First-principles data

## 5-layer stack of BN in Ab Ca Ab Ba Ac stacking, stacking notation starts at the bottom, capitals mark anions
LDA results
remark: not checked against measurements
absolute VBM position (referenced to the vacuum above): -5.883 eV
CBM vs. vacuum (top surface): -1.848 eV

## a 5-layer stack of WS2 in AbA BcB CaC AbA CaC stacking, sites lettered from the bottom, anions in capitals
optB86b-vdW results
remark: not checked against measurements
absolute VBM position (referenced to the vacuum above): -5.318 eV
CBM vs. vacuum (top surface): -4.235 eV

## AbA BcB CbC AcA polytype of 4-layer MoS2, stacking notation starts at the bottom, capitals mark anions
optB86b-vdW results
remark: not checked against measurements
absolute VBM position (referenced to the vacuum above): -5.482 eV
CBM vs. vacuum (top surface): -4.462 eV

## 4-monolayer-thick WSe2 film stacked AbA/BcB/CbC/BcB from bottom to top, stacking notation starts at the bottom, capitals mark anions
rev-vdW-DF2 results
remark: not checked against measurements
absolute VBM position (referenced to the vacuum above): -5.111 eV
CBM vs. vacuum (top surface): -4.036 eV

## 4-layer stack of InSe in AbbA BaaB AbbA BaaB stacking, stacking notation starts at the bottom, capitals mark anions
rev-vdW-DF2 results
remark: not checked against measurements
absolute VBM position (referenced to the vacuum above): -5.664 eV
CBM vs. vacuum (top surface): -5.031 eV